compound, case, functional, partial charge on Co from IAO population analysis [e], "mean intrinsic atomic orbital charge per 1,2,4-triazole ligand [e]", mean net charge per inner-sphere water molecule in the intrinsic atomic orbital basis [e], most positive IAO partial charge among the hydrogen atoms [e]
triply charged cation [Co(C2H3N3)2(H2O)4]³⁺ in water, "octahedral, singlet, ligand bound by 2 ring N, protonated at ring N ×2; ligand, in any protonation state: 1,2,4-triazole", ωB97M-V/SMD//B3LYP-D4 with no outer waters, 1.43, 0.39, 0.20, 0.454